{"compound": "Ti₂MoSi₂", "space_group": "P4/mbm", "method": "r2SCAN", "formation energy from the elements [eV atom⁻¹]": -0.75}
{"compound": "BaMg₂Pd(010) surface", "space_group": "Cmcm", "method": "r2SCAN", "electron work function [eV]": 2.14}
{"compound": "Li2Si4O9", "space_group": "Ccc2", "method": "r2SCAN", "formation energy from the elements [eV atom⁻¹]": -2.90}
{"compound": "HfZn", "space_group": "Pm3̄m", "method": "r2SCAN", "magnetic moment [μ_B/atom]": 0.00}
{"compound": "BaAg₂O₄", "space_group": "I4₁/a", "method": "r2SCAN", "atomic volume [Å³/atom]": 15.1}
{"compound": "Ni₃IrGe₄", "space_group": "Pm", "method": "r²SCAN+rVV10", "formation energy from the elements [eV atom⁻¹]": -0.31}
{"compound": "Cd₁₄GeTe₁₆(001) surface", "space_group": "P4̄2m", "method": "r²SCAN+rVV10", "surface energy per unit area [J/m2]": 0.45}
{"compound": "Sn₃O₂F₂", "space_group": "C2/c", "method": "r²SCAN+rVV10", "formation energy from the elements [eV atom⁻¹]": -1.85}
{"compound": "La₃Y₈Cr₄ThN₂₀", "space_group": "P422", "method": "r2SCAN", "ρ [g/cc]": 6.49, "energy above the convex hull of competing phases [meV atom⁻¹]": 22, "cohesion energy [eV atom⁻¹]": 5.95, "density of states at the Fermi level [per eV per atom]": 0.15}
{"compound": "Hf₅MnGa₃", "space_group": "P6₃/mcm", "method": "r2SCAN", "atomic volume [Å³/atom]": 18.4}
{"compound": "Pb2Sc7N6", "space_group": "P63/mmc", "system": "no spin", "method": "r²SCAN+rVV10", "ρ [g/cc]": 6.37, "cohesion energy [eV atom⁻¹]": 6.13, "density of states at the Fermi level [per eV per atom]": 0.331}
{"compound": "BiGeSe₂I(011̄8) surface", "space_group": "R3m", "method": "r²SCAN+D4", "surface energy per unit area [J/m2]": 0.28}
{"compound": "CsNaAgSb", "space_group": "P3̄m1", "method": "r²SCAN+rVV10", "atomic volume [Å³/atom]": 32.1}
{"compound": "Li₁₃MgScZr₆N₁₄(0001) surface", "space_group": "P3", "method": "r2SCAN", "surface energy per unit area [J/m2]": 0.60}
{"compound": "scandium aluminate", "space_group": "C2/m", "method": "r2SCAN", "ρ [g/cc]": 3.55, "energy above the convex hull of competing phases [meV atom⁻¹]": 30, "cohesion energy [eV atom⁻¹]": 6.78, "measured": "ScAlO3 (perovskite, Pnma): density 4.28 g/cm³"}
{"compound": "Ag₃MgAlSiO₆", "space_group": "P6̄c2", "system": "neutral O monovacancy, at the O-rich extreme", "method": "r2SCAN", "E_form [eV]": 4.72}